DFT results

Within r²SCAN, Y2Co15Ga2(11-20) [R-3m] is found to have a surface energy σ of 1.9 J m-2.

Zn2Mo3O8(10-13) [P6_3mc] was studied in r2SCAN+U+rVV10 (remark: may be polar), where its surface energy σ equals 1.6 J m-2.

The (331) surface of Pt7Sn [Fm-3m] was studied in r²SCAN, where its surface energy σ equals 1.7 J m-2.

Within r2SCAN+rVV10, the (100) surface of In7AlSe20 [Cm] is found to have a surface energy σ of 0.2 J m-2.

CrIn3Al8Sb12(1-32) [P1] was studied in r2SCAN+rVV10, where its surface energy σ equals 0.7 J m-2.

Pd6Ag2S(111) [Fm-3m] was studied in r²SCAN, where its surface energy σ equals 1.2 J m-2.

Within r²SCAN, erbium(III) selenite(211) [P-1] is found to have a surface energy σ of 0.4 J m-2.

Within r²SCAN, Pb4TiO10(112) [P-1] is found to have a surface energy σ of 0.8 J m-2.

Within r²SCAN, the (321) surface of Mg4Cd11ZnTe16 [I-42m] is found to have a surface energy σ of 0.4 J m-2.

Within r2SCAN+D4, ZrNb2Te6(20-1) [C2/m] is found to have a surface energy σ of 0.1 J m-2.

In the lab, W (Im-3m) shows a mean surface energy of 2.765 J/m². The (211) surface of W [Pm-3n] was studied in r²SCAN, where its surface energy σ equals 3.8 J m-2.

AgSbTeO6(0001) [P-31c] was studied in r²SCAN, where its surface energy σ equals 0.3 J m-2.

Within r²SCAN, the (310) surface of Pb2WO5 [C2/m] is found to have a surface energy σ of 0.3 J m-2.

zincblende boron nitride(110) was studied in r²SCAN, where its surface energy σ equals 3.0 J m-2.

Within r²SCAN, brownmillerite Sr2ScGaO5(011) (remark: may be polar) is found to have a surface energy σ of 1.3 J m-2.

Within r²SCAN, Fe8Co2Ga(40-3) [C2/m] is found to have a surface energy σ of 2.4 J m-2.

Within r²SCAN, the (001) surface of LaIrO4 [P21/c] is found to have a surface energy σ of 1.0 J m-2.

Ba8Sr8ThTi15O48(100) [Imm2] was studied in r²SCAN (remark: perhaps lowered by a distortion), where its surface energy σ equals 1.4 J m-2.

LaIn2(011) [Imma] was studied in r²SCAN, where its surface energy σ equals 0.7 J m-2.

La2Pd6P3(10-10) [P-62m] was studied in PBEsol, where its surface energy σ equals 1.2 J m-2.

Within r²SCAN, LuBi(BO3)2(10-17) [R-3] (remark: perhaps lowered by a distortion) is found to have a surface energy σ of 0.7 J m-2.

Pd6B(001) [C2/c] was studied in RPBE, where its surface energy σ equals 1.0 J m-2.

The (010) surface of Ti3O4F [C2/m] was studied in r²SCAN, where its surface energy σ equals 0.8 J m-2.

Gd2GaSn(113) [Amm2] was studied in r²SCAN, where its surface energy σ equals 1.1 J m-2.

Within r²SCAN, Ba17Cr12SnS36(1-11) [P1] (remark: may be polar) is found to have a surface energy σ of 0.6 J m-2.

Within r²SCAN, ZrNb5C6(10-1) [C2/m] is found to have a surface energy σ of 1.6 J m-2.

CuPtSbS2(130) [Cmc2_1] was studied in r²SCAN, where its surface energy σ equals 0.6 J m-2.

pyrochlore Tl2Mn2O7(331) was studied in r²SCAN, where its surface energy σ equals 1.2 J m-2.

Within r²SCAN, La5IrSe4(110) [I4/mmm] is found to have a surface energy σ of 0.6 J m-2.

The (111) surface of Sc2TiIr5B2 [P4/mbm] was studied in PBEsol, where its surface energy σ equals 2.7 J m-2.

AgZnInSe3(105) [I-42d] was studied in r2SCAN+rVV10, where its surface energy σ equals 0.5 J m-2.

Within r²SCAN, TiCoPt(131) [Cmcm] is found to have a surface energy σ of 2.0 J m-2.